DFT results

compound; symmetry; system; method; remark; principal ²⁷Al hyperfine coupling of smallest magnitude [MHz]; aluminum-27 A-tensor principal value ranked second by magnitude [MHz]; aluminum-27 A-tensor principal value with the largest magnitude [MHz]
wurtzite AlN; P63mc; Ir_{Al} defect, charge 0, spin 1, about C3v symmetry, nucleus: Al with 4 N at 1.88 to 1.91 Å, 2.96 Å from the atom with the most spin, mean of 3 alike; HSE; the isotropic part lacks core polarization; -1.12; -2.93; -2.98
α-Al2O3; R-3c; Pd on Al's site, charge -1, spin 1, about C3 symmetry, nucleus: Al with 6 O at 1.81 to 1.99 Å, 3.56 Å from the atom with the most spin, mean of 3 alike; HSE; the isotropic part lacks core polarization; 0.44; 0.84; 2.12
hexagonal GaN; -; (Al_{Ga}–B_{Ga}) defect complex, charge +1, spin 1/2, about Cs symmetry, nucleus: Al with 4 N at 1.88 to 1.89 Å, part of the defect, 1.89 Å from the atom with the most spin; HSE; the isotropic part lacks core polarization; -26.4; -29.4; -30.2